Calculated properties

Formula, Space group, measured, Method, Result
TlCs₂AsTe, C2/m, -, DFT (r2SCAN), atomic volume 45.1 Å3/atom
Li2Si4O9, P42, -, r2SCAN+rVV10, net spin moment 0.00 μB/atom
AlInO₂, I4̄2d, -, hybrid DFT (HSE06), calculated Eg (direct) 2.55 eV; density 4.81 g/cm^3; energy above the convex hull of competing phases 254 meV atom⁻¹
Nb₂MgPb₃O₉, Cmmm, "Nb2MgPb3O9 (cubic perovskite, Pm-3m): refractive index 2.56 (at 633 nm, 298 K)", "r2SCAN, of the electrons alone, at long wavelengths", real part of the refractive index 2.550; refractive index anisotropy (Δn) 0.053